Simulation summary

compound, space group, functional, electric field gradient Vzz at Rb [×10²¹ V/m²], EFG asymmetry (Rb), Rb quadrupolar coupling constant CQ (absolute value) [MHz], highest Rb NQR frequency [MHz], electric field gradient Vzz at Ba [×10²¹ V/m²], EFG asymmetry (Ba)
RbBaPuO4, I4mm, r2SCAN+U, -2.13, 0.00, 6.86, 3.43, -7.97, 0.01